## holes self-trapped as a peroxide in the +2 charge state in amorphous indium gallium oxide (In:Ga atomic ratio 2:1), within a few Å of an O atom contributing to the VBM, initially fourfold coordinated by In (2.14, 2.19, 2.20, 2.27 Å)
DFT (r2SCAN) results
remark: a learned potential made the glass; not checked against measurements, and a related check on crystals missed; one site in one model
transition level below conduction band (+2/0): 0.97 eV
transition level above valence band (+2/0): 0.43 eV

## diamond cubic Si in Fd-3m, Ga on Si's site next to interstitial Fe, charge +1, spin 2, about Cs symmetry, nucleus: Fe with 1 Ga at 2.43 Å and 9 Si at 2.46 to 2.89 Å, part of the defect and with the most spin
PBEsol on HSE06 geometries results
remark: transition-metal guests' couplings missed their lab check; the orbital term is left out, and may be large
isotropic ⁵⁷Fe hyperfine coupling a: -8.86 MHz
axial ⁵⁷Fe hyperfine coupling b (A∥ = a + 2b): -0.66 MHz

## hafnium(IV) oxide in Pca2_1, Mo replacing Hf
DFT (r2SCAN) results
distance from the Mo atom to its nearest neighbour, O (charge -3): 2.08 Å
displacement of the Mo atom from the lattice site (charge -3): 0.63 Å
distance from the Mo atom to its nearest neighbour, O (charge -4): 2.12 Å
displacement of the Mo atom from the lattice site (charge -4): 0.70 Å

## ligand loss from Al(CH3CH(CH2)CH3)2F* to give Al(CH3CH(CH2)CH3)F* and CH3CH(CH2)CH3* on aluminum/nickel-terminated NiAl(110)
harmonic transition-state theory on RPBE//rev-vdW-DF2 results
log10 of the forward rate constant in s⁻¹ (200 °C): 9.4
log10 of the forward rate constant in s⁻¹ (300 °C): 9.9
log10 of the forward rate constant in s⁻¹ (400 °C): 10.3
log10 of the backward rate constant in s⁻¹ (300 °C, per site at unit coverages): 10.1
log10 of the reaction probability per collision from the gas (300 °C): -7.6

## Pt(111) (clean surface), reaction Hf(NMe2)4 → C8H23HfN4* + H* (by C-H scission; Hf(NMe2)4 = tetrakis(dimethylamido)hafnium) at a full inhibitor layer of bis(dimethylamino)dimethylsilane (bound by SiMe2(NMe2)2 → SiC6H17N2* + ½ H2; 1.2 per nm²), less one molecule per cell,, in-plane cell area 1.67 nm²
optB88-vdW//r²SCAN+rVV10 results
remark: not checked against measurements
transition-state energy (relative to the separated reactants): -1.76 eV
activation barrier (from the adsorbed state): 1.09 eV
shift of the transition-state energy by the inhibitor (inhibited less uninhibited surface, each at its best site): 1.15 eV
reaction energy (from the separated reactants to the adsorbed products): -2.83 eV

## the aqueous cleavage of the Al-F bond of AlF2(H2O)3-F by HF, 3 further explicit waters, etchant at 1 mol/L, a path on which the metal first binds the new group
PBE0-D3(BJ)/SMD//B3LYP-D4 results
remark: this method missed its lab check
Gibbs energy of the reactant complex relative to the separated reactants (25 °C): -7.4 kJ/mol
Gibbs energy of the first transition state relative to the separated reactants (Al-F forms and H transfer, 25 °C): 16.5 kJ/mol
Gibbs energy of the intermediate relative to the separated reactants (with the bond whole and a new group other than water on the metal, 25 °C): -20.6 kJ/mol
Gibbs energy of the second transition state relative to the separated reactants (Al-F breaks and H transfer, 25 °C): 16.2 kJ/mol
Gibbs energy of the product complex relative to the separated reactants (25 °C): -6.5 kJ/mol

## indium gallium zinc oxide in P2/m, N replacing O, Ga and Zn ordered in rows, charge +4, C1 symmetry, local vibrational mode: the 3rd highest of 3 found about its light atoms, mostly of atoms other than the defect's N
HSE06 at r²SCAN's lattice results
remark: its lab check passed, but had no case like this; further local modes may be missing
harmonic wavenumber: 785 cm-1

## t-phase Hf0.5Zr0.5O2 (P42/nmc) with 18.8% Er (cation-site basis) and 4.69% compensating O vacancies (O-site basis), cell and ions relaxed to zero stress, single Hf13Zr13Er6O61 SQS cell
hybrid DFT (HSE06) results
remark: not checked against measurements; the tetragonal cell is distorted, and is tetragonal only on average; nearer to cubic than to tetragonal; 4f levels left out
computed band gap (counting any defect levels): 5.60 eV

## carbon interstitial at the Σ75 asymmetric grain boundary (3 -4 0)/(2 -11 10) in face-centered cubic rhodium, misorientation angle 52.2°, number 73 of 141 candidate sites, most stable first, ranked by a machine-learned force field, solute areal density 0.92 nm⁻²
PBEsol + Landauer transport results
remark: the same calculation in r2SCAN missed its lab check on pure metals' clean boundaries
specific resistance added to the clean boundary's: 0.012 fΩ m²
specific resistance: 0.435 fΩ m²
mean electron reflection probability (incident from the (3 -4 0) grain): 50.5 %
mean electron reflection probability (incident from the (2 -11 10) grain): 49.9 %
Landauer conductance per area: 1.153 ×10¹⁵ S/m²

## the 180° domain wall on (010) in polar orthorhombic (Pca21) ZrO2, with the tetragonal pattern reversed and the polar layers in register, which is locally Pbca, strained across the polar axis by 0% along a and +1.5% along b
r²SCAN+rVV10 results
remark: not checked against measurements
wall energy: -7.2 mJ/m²
barrier for the whole wall to move one step (with oxygen staying in its cation tetrahedron): 483.1 mJ/m²
field that removes the barrier for the whole wall to move at 0 K (with oxygen staying in its cation tetrahedron): 28 MV/cm
change in polarization across the wall (with oxygen staying in its cation tetrahedron): 102.3 μC/cm²
expansion across the wall: -3 pm

## a-SiO2 (4.1 OH/nm²), (cyclopentadienyl)tris(dimethylamido)hafnium adsorbed on a full inhibitor layer of acetic acid (bound by AcOH + OH* → C2H3O2* + H2O; 3.4 per nm²), in-plane cell area 1.45 nm²
transition-state theory on rev-vdW-DF2//r²SCAN+rVV10 results
remark: not checked against measurements; one patch of a glass that a learned potential made; the slab has a lower form; with estimated vibrations
log10 of the rate constant of molecular desorption in s⁻¹ (150 °C): 12.1

## Pb2ZrTiO6 in R3m, In on Pb's site, on the 3a site with 9 O neighbours at a mean 2.77 Å
r²SCAN with HSE06 band edges results
remark: such peaks were too low in GaN; this method missed its lab check on levels
emission peak if radiative (hole capture at charge -1): 0.97 eV